Compound	Theory	Remark	Result
lead iodide/bismuth oxybromide vdW heterojunction	HSE06 with r2SCAN's spin-orbit shift	-	calculated energy gap of BiOBr 3.08 eV; calculated energy gap of PbI$_{2}$ 2.54 eV
platinum(100)/lanthanum fluorosulfide (001) stack	r2SCAN+rVV10 with HSE06 band edges	this method failed a lab check: a barrier's change between two metals on one substrate	Schottky barrier to the conduction band 0.0236 eV; Schottky barrier to the valence band 2.33 eV
rubidium hydride (100) with a sodium bromide (100) overlayer	r2SCAN+rVV10	-	W$_{sep}$ 0.343 J/m²; closest atomic contact across the interface 2.84 Å; interface dipole (ID) 1.88 eV
lithium iodide (100) with an aluminum(100) overlayer	r2SCAN+rVV10	this method failed a lab check: work of separation	W$_{sep}$ 0.262 J/m²
ScAlN$_{2}$(010) [wurtzite (10-10)] with an yttrium nitride (100) overlayer	r2SCAN+rVV10	-	W$_{sep}$ 1.28 J/m²; closest atomic contact across the interface 2.31 Å; interface dipole (ID) 0.209 eV
hafnium trisulfide (001) with an indium(110) overlayer	r2SCAN+rVV10	-	closest atomic contact across the interface 2.63 Å; interface dipole (ID) -0.915 eV
molybdenum(110) bonded to lithium niobate-structured lithium niobate (11$\bar{2}$0)	r2SCAN+rVV10 with HSE06 band edges	-	Schottky barrier to the conduction band 0.944 eV
zinc(0001) bonded to titanium dioxide (101) (rutile type)	r2SCAN+rVV10	-	metal–substrate distance 2.37 Å